Calculated properties

oxygen vacancy (V_O) in the vicinity of the β-Ga2O3(-201)/amorphous SiO2 interface, 6.1 Å into the β-Ga2O3 from interface 2, at a site bonded to 4 Ga; hybrid DFT (HSE06) (remark: one site in one model; not converged with the cell's size; an unsure charge correction; this method missed its lab check); defect transition energy (+2/0) measured upward from the top of the β-Ga2O3 valence band 3.05 eV; transition level below conduction band of β-Ga2O3 (+2/0) 1.14 eV; (+2/0) charge transition level above the a-SiO2 VBM 3.46 eV; CTL (+2/0) depth below the a-SiO2 CBM 4.01 eV
oxygen vacancy (V_O) in the vicinity of the β-Ga2O3(-201)/amorphous Al2O3 interface, 1.1 Å into the amorphous Al2O3 from interface 1, at a site bonded to 3 Al; HISS (remark: one site in one model; a metastable level in HSE06; not converged with the cell's size; a lower structure may be missing; the same calculation in HSE06 missed its lab check); defect transition energy (+2/+1) measured upward from the top of the β-Ga2O3 valence band 4.53 eV